[DFT-r2SCAN] CsAs3O8 [No. 15]: mean Bader basin volume (Cs) = 37.4 Å³, mean Bader basin volume (As) = 6.5 Å³, mean Bader basin volume (O) = 14.5 Å³
[DFT-r2SCAN] Sc4Ag2ZnGa [R-3m]: field gradient Vzz (Ag) = 0.40 ×10²¹ V/m², field gradient's asymmetry (Ag) = 0.00, field gradient Vzz (Zn) = -0.21 ×10²¹ V/m², field gradient's asymmetry (Zn) = 0.00, quadrupole coupling size (Zn) = 0.627 MHz, highest NQR line (Zn) = 0.188 MHz
[r²SCAN shifted to the HSE06 gap] lithium magnesium hydride (Li2Mg5H12) [No. 12]: refractive index at 589 nm (at 12° from c) = 1.97, refractive index at 589 nm (at 29° from a) = 2.01, refractive index at 589 nm (along b) = 2.01
[r²SCAN+U+rVV10] Fe2AsI8 [No. 8]: electrons per atom (filled shells, Fe 3d) = 6.2, band centre from the valence band top (filled shells, Fe 3d) = -4.79 eV, electrons per atom (filled shells, As 4s) = 2.0, band centre from the valence band top (filled shells, As 4s) = -10.41 eV, electrons per atom (filled shells, As 4p) = 2.7, electrons per atom (filled shells, I 5p) = 5.3
[r²SCAN+rVV10] barium strontium silver phosphide (BaSrAg2P2) [No. 164]: bulk modulus = 62 GPa
[DFT-r2SCAN] barium scandium rhodium oxide (Ba3ScRhO6) [No. 167]: electron density of states mass = 9.0 m_e, effective density of conduction states at 300 K = 6.8e+20 per cm³, distance to the next conduction band = 0.00 eV, hole mass = 4.3 m_e, hole density of states mass = 7.5 m_e, effective density of valence states at 300 K = 5.1e+20 per cm³
[r²SCAN+U] cerium molybdenum oxide (Ce4MoO10) [No. 166]: mean Bader charge (Ce) = 2.42 e, mean Bader charge (Mo) = 2.35 e, mean Bader charge (O) = -1.20 e
[DFT-r2SCAN] Zr2RuSi2 [C2/m]: elastic constant (C46) = -3.6 GPa